Calculated properties

According to HSE06 hybrid DFT, orthorhombic Bi1 La2 O4 Te2 Y1 [Amm2] has a calculated band-gap energy of 1.71 eV.
At the HSE06 hybrid DFT level, C3H6WN2O6 [P21/m] shows a calculated band-gap energy of 4.94 eV.
According to HSE06 hybrid DFT, monoclinic As1 B3 In1 P3 [Cm] ((001) in-plane biaxial strain of -1%) (remark: doubtful) has a calculated band-gap energy of 0.29 eV.
At the HSEsol level, orthorhombic C2 N2 [Pbca] ((001) in-plane biaxial strain of +1%) shows a calculated band-gap energy of 6.22 eV.
Experiment gives unstrained Pd2 Si1 (P-62m) a band gap of 0 eV (a metal, no gap). At the LAK level, hexagonal Pd2 Si1 [P$\bar{6}$2m] (uniaxially strained by -1.5% along [11$\bar{2}$0]) shows a calculated band-gap energy of 0.00 eV.
At the r2SCAN meta-GGA level, monoclinic Fe1 Os1 P2 [P2$_{1}$/m] shows a calculated band-gap energy of 0.00 eV.
At the HSE06+D3 level, C2H6Hg2O6Se2 [C2/c] (at 6 GPa) shows a calculated band-gap energy of 3.20 eV.
At the HSE06 hybrid DFT level, tetragonal Cu4 Fe1 S5 [I$\bar{4}$] shows a calculated band-gap energy of 0.00 eV.